When a Ga atom (bonded to 6 O; to 5 O without the defect; 2.58 Å from the defect) at an O vacancy holding two H (charge +2; as one H on metal and a hydroxyl; the missing O was bonded to 2 In and 1 Ga; nearest metals Ga at 1.9 Å, In at 2.2 Å, In at 2.2 Å, In at 3.4 Å and In at 3.7 Å) in a-In-Ga-O (cation ratio In:Ga = 2:1) is calculated with r2SCAN meta-GGA (remark: such values missed their lab check; a learned potential made the glass), the ⁷¹Ga NMR quadrupolar coupling parameter C_Q is 24.4 MHz and the asymmetry η_Q of the quadrupole coupling tensor is 0.16.
When the fourth intermediate in the aqueous cleavage of the Si-N bond of Si(NH2)3-NH2 (a cluster model of silicon nitride) by H2F3⁻ (3 further explicit waters, etchant at 1 mol/L, associative path; at this point: adduct) is calculated with ωB97M-V/SMD//B3LYP-D4, the Si–N(leaving group) Wiberg bond index is 0.53, the intrinsic atomic orbital partial charge on the central silicon atom is 1.79 e, the leaving-nitrogen IAO charge is -0.81 e and the Si–F Wiberg index for the newly created bond is 0.49.
We ran ωB97M-V/SMD//B3LYP-D4 on the second transition state in the aqueous cleavage of the Si-Ge bond of Si(OH)2-Ge on an edge of a ten-atom cage cut from silicon and capped with H, as on a (100) face, with Si elsewhere (a cluster model of SiGe) by OH⁻ (3 further explicit waters, etchant at 1 mol/L, associative path; at this point: Si-Ge breaks) and found that its Si–Ge(leaving group) Wiberg bond index is 0.30, its intrinsic atomic orbital partial charge on the central silicon atom is 1.43 e and its leaving-germanium IAO charge is -0.39 e.
When SiH3Cl* → SiH3* + Cl* on the Si-terminated NbSi2(10-12) surface with 3.9 N(CH3)2/nm² preadsorbed (surface cell area 1.53 nm²) is calculated with optB88-vdW//rev-vdW-DF2 (remark: not checked against measurements; an adsorbed state may be short-lived; the surface itself rearranges), the reaction energy for separately adsorbed reactants and products is -0.64 eV.